K2AuSbCl6 (P1); r2SCAN+rVV10; mean Bader charge (K): 0.88 e; mean Bader charge (Au): 0.32 e; mean Bader charge (Sb): 1.67 e; mean Bader charge (Cl): -0.62 e
La2SiO4I2 (P-1); r2SCAN+rVV10; mean Bader charge (La): 2.16 e; mean Bader charge (Si): 3.30 e; mean Bader charge (O): -1.57 e; mean Bader charge (I): -0.67 e
Ti3Nb4V2 (P-1); DFT-r2SCAN; nearest neighbours (Nb–Nb): 2.68 Å; nearest neighbours (Ti–V): 2.71 Å; nearest neighbours (Nb–V): 2.75 Å
Sr3Pd2Ag2Ge4 (#71); DFT-r2SCAN; states at the Fermi level per eV per atom of its element (Sr 4d): 0.49; states at the Fermi level per eV per atom of its element (Pd 4d): 0.37; states at the Fermi level per eV per atom of its element (Ag 4d): 0.055; states at the Fermi level per eV per atom of its element (Ge 4s): 0.035; states at the Fermi level per eV per atom of its element (Ge 4p): 0.57
Ti4AuC3 (P63/mmc); DFT-r2SCAN; permittivity at 633 nm (ε1): -0.89; permittivity at 633 nm (ε2): 18
ScCo4Sn2Ge4 (#121); DFT-r2SCAN; plasma frequency: 2.58 eV; rms Fermi velocity: 3.06 ×10⁵ m/s; resistivity times mean free path: 24.4 ×10⁻¹⁶ Ω m²; lowest plasma frequency: 2.12 eV; highest plasma frequency: 2.77 eV; resistivity times mean free path along best axis: 21.4 ×10⁻¹⁶ Ω m²
Ni13Ga3Ge6 (#152); DFT-r2SCAN; energy of formation: -0.30 eV/atom
Sc2CoRh5B2 (#127); DFT-r2SCAN; states at the Fermi level: 0.49 per eV per atom
CsGaBr4 (Pnma); r2SCAN+rVV10; quadrupole coupling size (Ga): 3.95 MHz; highest NQR line (Ga): 2.14 MHz
NbMo2B4 (Immm); DFT-r2SCAN; elastic constant (C11): 605 GPa; elastic constant (C12): 183 GPa; elastic constant (C13): 176 GPa; elastic constant (C22): 522 GPa; elastic constant (C23): 218 GPa; elastic constant (C33): 555 GPa
YPd2Sb (#225); DFT-r2SCAN; reflectance (450 nm): 35 %; reflectance (550 nm): 58 %; reflectance (633 nm): 62 %; reflectance (650 nm): 60 %
Co2Sn3S3 (#148); DFT-r2SCAN; hole mass (in the ab plane): 0.32 m_e; hole mass (along c): 0.26 m_e
Ag2BiAsTe4 (#10); r2SCAN+rVV10; unscreened plasma energy of free electrons: 2.09 eV; least unscreened plasma energy over polarisations: 2.00 eV; lowest plasmon: 15.74 eV; plasmonic quality −ε1/ε2 at 633 nm: 0.12; sunlight absorbed by an opaque piece: 31 %; daylight through a 10 nm film: 6 %
Sr2Ag15Zn2 (#166); DFT-r2SCAN; width of hyperbolic range: 0.00 eV; mean interband ε2 from 800 to 2500 nm: 46
GdAl3(BO3)4 (C2); DFT-r2SCAN; net moment: 0.35 μB/atom
Cu2MnV3(PO4)6 (#1); r2SCAN+U; spin polarisation of current: 100 %